Simulation summary

TlHPO3 (P21/c), (100) surface
functional: band alignment (HSE06, as a correction to r2SCAN)
CBO with respect to cubic SiC (HSE06): 2.68 eV
valence-band discontinuity ΔE_v seen by holes from cubic SiC (HSE06 hybrid functional): -0.39 eV
lower of the HSE06 electron and hole injection barriers from cubic SiC at the lowest-energy surface: -0.39 eV

monoclinic CaAl2O4(010) (P21/m, monoclinic)
functional: band alignment (HSE06, as a correction to r2SCAN)
CBO with respect to cubic SiC (HSE06): 4.90 eV
valence-band discontinuity ΔE_v seen by holes from cubic SiC (HSE06 hybrid functional): -0.24 eV
lower of the HSE06 electron and hole injection barriers from cubic SiC at the lowest-energy surface: -0.24 eV